{"compound": "non-crystalline In-Zn oxide of metal composition In:Zn = 1:3", "system": "Zn atom (bonded to 4 O; 3.79 Å from the defect) (the lower in shift of 2 such) at an O vacancy with one H 3.4 Å away (charge -1; as H on metal; the missing O was bonded to 4 Zn; the metals nearest to the vacant site are In at 1.8 Å, Zn at 1.9 Å, Zn at 1.9 Å, Zn at 2.7 Å and Zn at 3.1 Å)", "method": "DFT-r2SCAN", "remark": "not checked against measurements; a learned potential made the glass; it may ionize in a larger cell; metals trap two of the electrons, and in HSE06 such forms are almost never as stable as charge +1; without the cell's charged background, about 0.2 eV higher per unit of positive charge; with the core hole its sign may differ", "initial-state zinc 1s core-electron binding energy minus its mean value in the film without defects [eV]": -0.13, "initial-state zinc 1s core-electron binding energy minus that of the same atom without the defect [eV]": 0.00}